Simulation summary

BaPr2Sc2O7 in P42/mnm, Pr vacancy by r2SCAN with HSE06 band edges (remark: further charges may be stable) => number of unpaired non-4f electrons (q = +2) 1, number of unpaired non-4f electrons (q = +1) 0.00, number of unpaired non-4f electrons (q = 0) 1, number of unpaired non-4f electrons (q = -2) 1, number of unpaired non-4f electrons (q = -3) 0.00
MgZnSe<sub>2</sub> in No. 31, Pr incorporated on the Zn sublattice by r2SCAN+rVV10 with HSE06 band edges => number of unpaired non-4f electrons (q = +1) 0.00, number of unpaired non-4f electrons (q = 0) 1, number of unpaired non-4f electrons (q = -1) 0.00